Calculations on tetragonal Cu<sub>3</sub>Ir<sub>3</sub>V<sub>2</sub> (P-4m2) (pressure: 5 GPa) with PW91 yield a mean density of states in a window of roughly ±0.2 eV centred on E<sub>F</sub> of 0.966 states/eV per atom, an electron spin polarization in an energy window around E<sub>F</sub> of 20.63 % and a maximum site-projected spin moment of 0.561 Bohr magnetons.